Simulation summary

When bulk FePd3 (Pm-3m) is measured, the band gap is 0 eV (a metal, no gap). When the (100) FePd₃ surface in I4/mmm, No. 139 (film 5.8 angstroms in thickness) is calculated with HSE, the calculated E_gap is 0.00 eV.